Computed values

| compound | method | remark | relative energy of the membrane-crossing TS (free gas + sheet = 0) [eV] | energy barrier Eb for crossing the membrane from the physisorption well [eV] |
|---|---|---|---|---|
| one He atom on free-standing monolayer 1H-MoS2 with a vacancy of one Mo and all its six S neighbours | HSE06-D3(BJ) on r2SCAN+rVV10 geometries | r2SCAN+rVV10 missed its lab check on the few such cases measured; the empty opening is metastable; partly strain, at r2SCAN+rVV10's lattice constant | 0.23 | 0.25 |